At the vdW-DF level, RuIr3 (Pm-3m) shows a D(E) averaged from about 0.2 eV below to about 0.2 eV above EF of 1.058 states/eV per atom.